Calculated properties

In2GaP2Sb (I-4m2, #119), at a pressure of 0.5 GPa by DFT (r2SCAN) => lowest ω_opt(Γ) (< 0 if imaginary) 43.04 cm⁻¹, orientation-averaged phonon thermal conductivity at room temperature 12.14 W/m-K, κL (⊥ c, 300 K) 14.21 W/m-K, average κL at room temperature (isotopically pure) 12.25 W/m-K